First-principles data

optB86b-vdW run on Hf2VPt (space group No. 123) (remark: doubtful: it includes the strain energy of another functional's geometry) finished: formation energy = -0.54 eV per atom
PBEsol run on Mg10Ag12CdPb (space group No. 12) finished: formation energy = -0.21 eV per atom
LDA run on BaSrLi2Bi2Te6 (space group No. 6) (remark: doubtful: it includes the strain energy of another functional's geometry) finished: formation energy = -0.89 eV per atom
r2SCAN+D3(BJ) run on Y3Sc4N7 (space group I4mm) finished: formation energy = -2.10 eV per atom
PBEsol run on Ga4AlIn5P4Sb6 (space group No. 8) finished: formation energy = -0.14 eV per atom
MACE-MPA-0 (machine-learned potential) run on Ba3GeO (space group I4/mcm) finished: formation energy = -1.33 eV per atom
r2SCAN run on RbCaCl3 (space group No. 127) finished: formation energy = -2.56 eV per atom
PET-OMat-S+D3(BJ) (machine-learned potential) run on Sb2SeS3 (space group Cm) finished: formation energy = -0.30 eV per atom
PET-MAD-S 1.6 (machine-learned potential) run on Fr2RbNbTe4 (space group I-42m) finished: formation energy = -0.98 eV per atom
MACE-MPA-0 (machine-learned potential) run on Ta2Ni3 (space group P4/nmm) finished: formation energy = -0.28 eV per atom
LDA run on CaLaPTe (space group No. 160) (remark: doubtful: it includes the strain energy of another functional's geometry) finished: formation energy = -1.58 eV per atom
MACE-MPA-0 (machine-learned potential) run on WNiIrCo (space group No. 40) finished: formation energy = -0.15 eV per atom
PET-OMat-S (machine-learned potential) run on NbV4Fe5 (space group No. 123) finished: formation energy = -0.13 eV per atom
LAK run on Sc2LiAgHf2Se8 (space group No. 44) (remark: doubtful: it includes the strain energy of another functional's geometry) finished: formation energy = -1.50 eV per atom
r2SCAN run on YPt2Al (space group No. 166) finished: formation energy = -1.21 eV per atom
r2SCAN+SOC run on Sc2Au4ZnGa (space group No. 166) (remark: doubtful: it includes the strain energy of another functional's geometry) finished: formation energy = -0.66 eV per atom
PBEsol run on Y4ScCu5 (space group No. 123) finished: formation energy = -0.23 eV per atom
HSE06 run on CaFeSn3 (space group No. 107) (remark: doubtful: it includes the strain energy of another functional's geometry) finished: formation energy = -0.04 eV per atom
SevenNet-0 (machine-learned potential) run on In2BiS4 (space group No. 74) finished: formation energy = -0.45 eV per atom
r2SCAN run on MoPt2SiGe2 (space group No. 26) finished: formation energy = -0.47 eV per atom
r2SCAN+SOC run on TiPtPdAu (space group No. 119) (remark: doubtful: it includes the strain energy of another functional's geometry) finished: formation energy = -0.69 eV per atom
r2SCAN run on Ca4PtAu (space group C2/c) finished: formation energy = -0.71 eV per atom
PBEsol run on K2SiF2Br2Cl2 (space group No. 69) finished: formation energy = -2.01 eV per atom
r2SCAN run on La2NiAl4Ge2 (space group No. 139) finished: formation energy = -0.67 eV per atom